{"compound": "SrMgIn3", "space_group": "I-4m2", "method": "DFT-r2SCAN", "shear modulus [GPa]": 28, "Young's modulus [GPa]": 68}
{"compound": "Hf4CO", "space_group": "R-3m, no. 166", "method": "r2SCAN+rVV10", "magnetic moment [μB per atom]": 0.00}
{"compound": "MgCd2ZnTe4", "space_group": "I-4, no. 82", "method": "r2SCAN+rVV10", "density [g/cm³]": 5.26, "energy above competing phases [meV/atom]": 8, "cohesive energy [eV/atom]": 2.66}
{"compound": "Cu7Ge3", "space_group": "C2/m, no. 12", "method": "DFT-r2SCAN", "volume [Å³ per atom]": 12.8}
{"compound": "Tm3N2S", "space_group": "P-3m1, no. 164", "method": "DFT-r2SCAN", "volume [Å³ per atom]": 15.6}
{"compound": "In2SnO4", "space_group": "Ama2, no. 40", "method": "TASK", "calculated band gap [eV]": 3.25}
{"compound": "ZrTi4C5", "space_group": "C2/m, no. 12", "method": "DFT-r2SCAN", "formation energy [eV per atom]": -0.94}
{"compound": "spinel CdSc2Se4", "method": "DFT-r2SCAN", "formation energy [eV per atom]": -1.63}
{"compound": "Th2NiIr", "space_group": "P21/m", "method": "DFT-r2SCAN", "phonon-limited resistivity at 300 K along the best direction [μΩ cm]": 13.54}
{"compound": "tricalcium aluminate (Ca3Al2O6)", "space_group": "R3, no. 146", "method": "DFT-HSE06", "calculated band gap [eV]": 5.17}
{"compound": "Ti3Nb", "space_group": "Pmmn", "method": "DFT-r2SCAN", "volume [Å³ per atom]": 17.4}
{"compound": "Sc3CBi", "space_group": "Pm-3m, no. 221", "method": "DFT-r2SCAN", "bulk modulus [GPa]": 99}
{"compound": "La3CoZn", "space_group": "C2/m, no. 12", "method": "DFT-PBEsol", "phonon-limited resistivity at 300 K [μΩ cm]": 136.6}
{"compound": "CaWO4", "space_group": "I41/a", "method": "DFT-r2SCAN", "calculated band gap [eV]": 4.60}
{"compound": "CaPb3Te4", "space_group": "Cmmm, no. 65", "method": "r2SCAN+rVV10", "bulk modulus [GPa]": 44}
{"compound": "CsGaO2", "space_group": "Fd-3m, no. 227", "method": "DFT-HSE06", "magnetic moment [μB per atom]": 0.00}
{"compound": "Dy6In2C", "space_group": "Fm-3m, no. 225", "method": "DFT-r2SCAN", "remark": "4f moments left out", "magnetic moment [μB per atom]": 0.00}
{"compound": "LuWO4", "space_group": "P2/c, no. 13", "method": "r2SCAN+U+rVV10", "formation energy [eV per atom]": -2.97}
{"compound": "Pt4Si", "space_group": "P4/nmm, no. 129", "method": "DFT-r2SCAN", "shear modulus [GPa]": 72, "Young's modulus [GPa]": 197}
{"compound": "La3P2S", "space_group": "Immm, no. 71", "method": "DFT-r2SCAN", "resistivity at 300 K of a square wire 8 nm wide in r2SCAN, with any correction for spin-orbit coupling [μΩ cm]": 41.0, "Drude lifetime of the electrons at 300 K [fs]": 17.4, "phonon-limited resistivity at 77 K by Ziman's formula in r2SCAN, with any correction for spin-orbit coupling [μΩ cm]": 2.64, "plasma energy in r2SCAN [eV]": 3.77, "rise of the phonon-limited resistivity with temperature at 300 K in r2SCAN, with any correction for spin-orbit coupling [% per K]": 0.374, "ratio of the highest to the lowest resistivity by direction in r2SCAN, with any correction for spin-orbit coupling": 1.07}
{"compound": "In2ZrSe3", "space_group": "P21/m", "method": "DFT-r2SCAN", "electronic permittivity by r2SCAN": 11.97}
{"compound": "ZnAlSbTe", "space_group": "R3m", "system": "temperature: 300, grain: 20, mass of: Al, mass: 114.8", "method": "Boltzmann equation in the hybrid HSE06, with Al's mass set to 114.8", "mean lattice thermal conductivity in grains of 20 nm at 300 K by the Boltzmann equation in HSE06, with one element's mass changed [W/(m K)]": 3.07}
{"compound": "CuAl3Sb2Se2", "space_group": "P-4m2, no. 115", "method": "DFT-HSE06", "formation energy [eV per atom]": -0.49}
{"compound": "BaPtGe", "space_group": "P213", "method": "Eliashberg theory (on r2SCAN's linear response, with PBEsol's spin-orbit correction)", "Sommerfeld coefficient γ in r2SCAN, with any correction for spin-orbit coupling [mJ/(mol K²)]": 1.76, "superconducting temperature by anisotropic Eliashberg theory in r2SCAN, with any correction for spin-orbit coupling [K]": 0.0, "electron-phonon coupling λ in r2SCAN, with any correction for spin-orbit coupling": 0.19, "superconducting temperature by isotropic Eliashberg theory in r2SCAN, with any correction for spin-orbit coupling [K]": 0.0, "product of λ and the phonons' mean square energy [meV²]": 42.9, "logarithmic mean energy of the phonons that couple in r2SCAN, with any correction for spin-orbit coupling [meV]": 11.4}
{"compound": "mcbirneyite (copper(II) orthovanadate)", "method": "Boltzmann equation in r2SCAN+U", "remark": "without scattering by spins", "ratio of the best direction's lattice thermal conductivity to the worst's at 300 K by the Boltzmann equation in r2SCAN+U": 2.65, "lattice thermal conductivity in its worst direction at 300 K by the Boltzmann equation in r2SCAN+U [W/(m K)]": 1.43, "mean lattice thermal conductivity at 300 K by the Boltzmann equation in r2SCAN+U [W/(m K)]": 2.61, "mean lattice thermal conductivity in r2SCAN+U at 300 K in grains of 50 nm [W/(m K)]": 2.1}
{"compound": "Sr3TiTaO7", "space_group": "I4mm, no. 107", "method": "DFT-r2SCAN", "remark": "the magnetic order is undecided", "largest atomic moment [μB]": 0.33, "magnetisation [T]": 0.05, "size of the spin polarisation at Fermi level [%]": 63, "lead of parallel spins over the best other order [meV per magnetic atom]": -3}
{"compound": "Mg4Te3Se", "space_group": "P-4m2, no. 115", "system": "temperature: 300, mass of: Se, mass: 127.6", "method": "Boltzmann equation in r2SCAN+rVV10, with Se's mass set to 127.6", "mean lattice thermal conductivity at 300 K by the Boltzmann equation in r2SCAN, with one element's mass changed [W/(m K)]": 11.70, "lattice thermal conductivity in its best direction at 300 K by the Boltzmann equation in r2SCAN, with one element's mass changed [W/(m K)]": 12.35, "lattice thermal conductivity in its worst direction at 300 K by the Boltzmann equation in r2SCAN, with one element's mass changed [W/(m K)]": 10.41, "ratio of the best direction's lattice thermal conductivity to the worst's at 300 K by the Boltzmann equation in r2SCAN, with one element's mass changed": 1.19, "mean lattice thermal conductivity with one isotope of each element at 300 K by the Boltzmann equation in r2SCAN, with one element's mass changed [W/(m K)]": 12.27, "mean width of the phonons, as a share of their frequency, at 300 K by the Boltzmann equation in r2SCAN, with one element's mass changed [%]": 0.90}
{"compound": "Bi2TiO5", "space_group": "Cmc21, no. 36", "system": "gap: HSE06, wavelength: 589, thickness: 500", "method": "DFT-r2SCAN", "calculated Kane energy of the transition across the least direct gap [eV]": 1.17}
{"compound": "(0 0 1)-oriented chalcopyrite zinc tin phosphide surface", "method": "DFT-r2SCAN", "surface energy [J/m²]": 0.86}
{"compound": "As2Te2Se", "space_group": "R-3m, no. 166", "method": "AMSET without the carriers' screening of phonons (r2SCAN's bands fitted to HSE06's, with spin-orbit coupling)", "Seebeck coefficient with 10¹⁹ electrons per cm³ at 900 K by AMSET [μV/K]": -340, "rate at which polar phonons scatter electrons in the pure crystal at 900 K [per ps]": 91.3}
{"compound": "BaTa2V2O11", "space_group": "R-3m, no. 166", "method": "DFT-r2SCAN", "density [g/cm³]": 5.13, "energy above competing phases [meV/atom]": -20, "cohesive energy [eV/atom]": 6.65}
{"compound": "(1 0 0)-oriented Cu3HfTe4 surface", "space_group": "P-43m, no. 215", "method": "r2SCAN+rVV10", "surface energy [J/m²]": 0.54}